Calculated properties

formula  symmetry  theory  result
CuP2Si  I-42d  DFT-r2SCAN  avg. Bader charge (Cu) 0.31 e; avg. Bader charge (Si) 2.00 e; avg. Bader charge (P) -1.15 e
GaZn  P4/mmm  DFT-r2SCAN  avg. Bader charge (Zn) 0.09 e; avg. Bader charge (Ga) -0.09 e
orthorhombic Re2U  -  DFT-r2SCAN  avg. Bader charge (U) 1.18 e; avg. Bader charge (Re) -0.59 e
NbNi2Sn  P63/mmc  DFT-r2SCAN  avg. Bader charge (Ni) -0.64 e; avg. Bader charge (Nb) 1.20 e; avg. Bader charge (Sn) 0.08 e
Mo6S8Sn Chevrel phase  -  DFT-r2SCAN  avg. Bader charge (Sn) 1.20 e; avg. Bader charge (Mo) 1.02 e; avg. Bader charge (S) -0.91 e
Ta2Pd3Se8  Pbam  DFT-r2SCAN  avg. Bader charge (Pd) 0.11 e; avg. Bader charge (Ta) 1.84 e; avg. Bader charge (Se) -0.50 e
BiGd3O14Sn4  R-3m  DFT-r2SCAN  avg. Bader charge (Gd) 2.21 e; avg. Bader charge (Bi) 1.99 e; avg. Bader charge (Sn) 2.58 e; avg. Bader charge (O) -1.35 e
AlAuHfNi  P-3m1  DFT-r2SCAN  avg. Bader charge (Hf) 1.74 e; avg. Bader charge (Ni) -1.47 e; avg. Bader charge (Au) -1.92 e; avg. Bader charge (Al) 1.65 e